formula, case, method, remark, E_ads for reactive adsorption from the gas phase (negative if exothermic) [eV]
"MoOCl4 on an unpassivated Si(100) wafer surface, p(2×2) with buckled dimers", "coverage 0.85 per nm², reacted: split into MoOCl2 (on Si) and 2 × Cl (on Si), 2 Mo-Cl bonds opened", RPBE-D3//r2SCAN+rVV10, the same calculation in r2SCAN+rVV10 missed its lab check; other products may be lower, -4.64
F2 adsorbed on α-quartz SiO2(0001) with 9.7 geminal silanols per nm², "coverage 0.70 per nm², reacted: split into OHF (with OH from the surface, unbound) and F (on Si), 1 F-F bond opened", HSE06-D3//r2SCAN+rVV10, the same calculation in r2SCAN+rVV10 missed its lab check; other products may be lower, -1.77